Simulation summary

Se3Zr2 in C2/m, #12, (010) surface by DFT-r2SCAN => WF 4.2 eV
Ag7MnO12 in F-43m, #216, (110) surface, spin-restricted by DFT-r2SCAN => WF 5.9 eV
TlNiO3 in Pnma, (121) surface by DFT-r2SCAN => WF 6.0 eV
Hg2Zr in P4/mmm, #123, (100) surface by DFT-r2SCAN => WF 3.8 eV
Ca9O9Ru2 in I4/mmm, #139, (110) surface by DFT-r2SCAN => WF 1.7 eV
ThGa4 in P6/mmm, (0001) surface by DFT-r2SCAN => WF 4.6 eV
Zn3AsTe2 in Cmc21, (100) surface by r2SCAN+rVV10 => WF 5.7 eV
CaF2-type NiSi2, (331) surface, spin-restricted by DFT-r2SCAN => WF 4.8 eV [experimental value: NiSi2 (Fm-3m): work function 5.03 eV]
BaBiSn2 in R-3m, #166, (01-15) surface by r2SCAN+rVV10 => WF 3.4 eV
CsN4Ni20 in Cmmm, #65, (010) surface by RPBE => WF 1.0 eV
Ir4CuB3 in I4/mcm, (001) surface by DFT-PBEsol => WF 4.3 eV
CrB2 in R-3m, (10-11) surface by DFT-r2SCAN => WF 4.7 eV [experimental value: CrB2 (P6/mmm): work function 3.18 eV]
MoSi2-type AlAu2 in I4/mmm, #139, (211) surface by DFT-PBEsol => WF 4.7 eV
NiZr3 in Pnma, #62, (010) surface, spin-restricted by DFT-r2SCAN => WF 3.0 eV
IrOs3 in P6_3/mmc, #194, (20-21) surface by DFT-r2SCAN => WF 5.3 eV
Nb3GaSi5 in P3121, (03-31) surface by DFT-r2SCAN => WF 4.3 eV